Calculated properties

Task: estimate the DFT-r2SCAN result for Ca on Ga's site next to a vacancy of N in wurtzite GaN (P63mc) (charge +2) (remark: the vacancy's electrons may be shared out unevenly).
Answer: Bader charge of N (one atom 3.9 Å from the defect's centre) -1.58 e